compound	space group	system	theory	result
NaMg2AlS4	I-42m, no. 121	+2.4% equibiaxial strain in (100)	PBEsol	energy relative to the unstrained cell 4.642 meV/atom; mean in-plane stress, positive in tension 1.345 GPa
YLuO3	Pnma, no. 62	+1.5% equibiaxial strain in (001)	PBEsol	energy relative to the unstrained cell 5.123 meV/atom; mean in-plane stress, positive in tension 4.043 GPa
BaGa	R-3m, no. 166	ε = +3% along [11-20], all other strain components zero	r²SCAN	energy relative to the unstrained cell 5.814 meV/atom; uniaxial stress, positive in tension 1.582 GPa
Hf5TiS6	P-62m, no. 189	+2% equibiaxial strain in (0001)	PET-OMAD-S (machine-learned potential)	energy relative to the unstrained cell 10.81 meV/atom; mean in-plane stress, positive in tension 5.088 GPa